DFT results

| formula | symmetry | system | theory | remark | defect formation enthalpy ΔH_f [eV] |
|---|---|---|---|---|---|
| KAgRuF6 | P312 | neutral H_i center, 27-atom cell, from the pure elements | r2SCAN+D3(BJ) | doubtful: it includes the strain energy of another functional's geometry | -0.14 |
| SnSi3C | R3m | neutral V_Si center (site 1 of 6), 40-atom cell, from the pure elements | DFT (LDA) | doubtful: it includes the strain energy of another functional's geometry | 1.77 |
| CoTeS2 | R-3m | neutral Co-on-S antisite, 28-atom cell, from the pure elements | r2SCAN+rVV10 | - | 2.57 |
| K2S2O5 | P21/m | neutral V_S center (next to 2 O), 36-atom cell, from the pure elements | r2SCAN+D4 | doubtful: it includes the strain energy of another functional's geometry | 3.46 |
| HfZrTi3N5 | I4mm | neutral Ti_Hf center, 50-atom cell, from the pure elements | SG4 | doubtful: it includes the strain energy of another functional's geometry | 0.27 |
| CaMg2Cu2 | I4/mmm | neutral Ca_Mg center, 25-atom cell, from the pure elements | OFR2 | doubtful: it includes the strain energy of another functional's geometry | 0.38 |
| Rh3Pt5 | I4/mmm | neutral V_Rh center (next to 10 Pt and 2 Rh), 32-atom cell, Rh-rich | PET-OMAD-S (machine-learned potential) | - | 1.04 |
| Cs2HgF6 | Fm-3m | neutral V_F center, 36-atom cell, from the pure elements | DFT (LDA) | doubtful: it includes the strain energy of another functional's geometry | 0.94 |
| Zn4STe3 | Amm2 | neutral Te_Zn center (next to 1 S and 3 Te), 32-atom cell, from the pure elements | DFT-PBEsol | - | 2.50 |
| In6GaBi | P4/mmm | neutral Ga_i center, 32-atom cell, from the pure elements | DFT-PBEsol | - | 0.60 |
| Mg2Ag3In | Cmmm | neutral H interstitial, 36-atom cell, from the pure elements | hybrid DFT (HSE06) | doubtful: it includes the strain energy of another functional's geometry | 0.65 |
| MgHf2O5 | Cmc21 | neutral V_O center (site 3 of 5), 32-atom cell, from the pure elements | r2SCAN+rVV10 | - | 6.98 |
| Y2GeCl2 | R-3m | neutral H_i center, 35-atom cell, from the pure elements | rVV10 | - | 0.32 |
| In8P3Sb5 | R3m | neutral V_P center (site 2 of 3), 48-atom cell, from the pure elements | r2SCAN+D4+SOC | doubtful: it includes the strain energy of another functional's geometry | 2.32 |
| Y8Si3PTe4 | R-3m | neutral Te vacancy (site 2 of 2), 32-atom cell, from the pure elements | hybrid DFT (HSE06) | doubtful: it includes the strain energy of another functional's geometry | 4.21 |
| Pt4AuCu | P4/mmm | neutral Au_Pt center (next to 4 Cu and 8 Pt), 24-atom cell, from the pure elements | DFT-PBEsol | - | 0.14 |